Formula & Symmetry & Case & Method & Remark & Result \\
\hline
TiRu5Al4 & P4/mmm & - & PET-MAD-S 1.6 (machine-learned potential) & - & elastic tensor component C44 101.2 GPa; ν_VRH 0.281; longitudinal sound velocity vl (polycrystalline) 6.407 km/s; S-wave velocity of the polycrystalline material 3.537 km/s; θD^el 492.7 K \\
tetragonal CdZnGeSe4 & I-4 & -1.2% axial strain in the [100] direction & DFT (r2SCAN) & - & lowest zone-center optical phonon frequency (negative if imaginary) 63.30 cm^-1; direction-averaged optical dielectric constant 6.949; direction-averaged n(0) 2.636 \\
tetragonal CaSnAs2 & I-42d & - & DFT (r2SCAN) & - & ρ_calc 4.303 g/cc; ⟨dNN⟩ 2.680 angstrom; a 7.012 angstrom; cell parameter along the c axis 9.691 angstrom; average nearest-neighbor distance at the 2-coordinate As site 2.593 angstrom \\
monoclinic Al3SbS4Se2 & Cm & - & LAK & doubtful: it includes the strain energy of another functional's geometry & formation energy -0.87 eV atom⁻¹ \\
orthorhombic BaMgSe2 & Cmcm & - & DFT (r2SCAN) & - & lowest zone-center optical phonon frequency (negative if imaginary) -33.53 cm^-1 \\
tetragonal Na2CuPS4 & I-4 & - & DFT (PBEsol) & - & elastic tensor component C11 69.51 GPa; elastic tensor component C12 31.43 GPa; elastic tensor component C13 35.26 GPa; elastic tensor component C33 31.33 GPa; elastic tensor component C44 19.49 GPa \\
orthorhombic BaGeF4 & Amm2 & - & DFT (LDA) & doubtful: it includes the strain energy of another functional's geometry & formation energy -3.15 eV atom⁻¹ \\
tetragonal PdNiSn4 & P4/mmm & under 6 GPa pressure & PET-OMat-S (machine-learned potential) & - & atomic volume 20.7 Å3/atom \\